Simulation summary

We ran TASK on a V_O–NH complex near the o-Hf₀.₅Zr₀.₅O₂(100)/a-Al₂O₃ interface (0.0 Å into the amorphous Al2O3 from interface 1) (remark: one site in one model; a metastable level in HSE06; the glass itself may hold the carrier; the passivant doesn't stay bonded at the defect; the same calculation in HSE06 missed its lab check) and found that its transition level above valence band of orthorhombic Hf0.5Zr0.5O2 (+1/0) is 0.99 eV.

When V_O + F near the interface of o-Hf₀.₅Zr₀.₅O₂(100) on amorphous SiO₂ (5.9 Å into the orthorhombic Hf0.5Zr0.5O2 from interface 1) is calculated with TASK (remark: one site in one model; the same calculation in HSE06 missed its lab check), the transition level above valence band of orthorhombic Hf0.5Zr0.5O2 (+1/0) is 4.87 eV.